First-principles data

Formula	Case	Theory	Remark	Result
uncovered (0001) face of ruthenium	surface Ru atom (bonded to 9 Ru, and to Cl of the adsorbate; level with the adsorbate-free surface's top heavy atom; one of 3 alike) beside the adsorbed product of the step MoO2Cl2 → MoO2Cl* + Cl*, at a coverage of 0.99/nm²	RPBE ΔSCF on r2SCAN+rVV10 geometries	its lab check passed, but had no case like this; the product may have lower forms	Ru 3d5/2 core-electron binding energy (CEBE) from EF on a scale anchored to one measured line 279.74 eV; binding energy offset of the ruthenium 3d5/2 photoemission peak from the substrate's own peak -0.26 eV
RuAl(110) (clean surface)	surface Ru atom (bonded to 2 H, 6 Al and 4 Ru, and to B of the adsorbate; 0.3 Å above the adsorbate-free surface's top heavy atom) beside intact adsorbed B2H6, at a coverage of 1.00/nm²	PBEsol ΔSCF on r2SCAN+rVV10 geometries	its lab check passed, but had no case like this; its calibration, in a metal, may not carry over; at best metastable, as a reacted form is lower	Ru 3d5/2 core-electron binding energy (CEBE) from EF on a scale anchored to one measured line 279.14 eV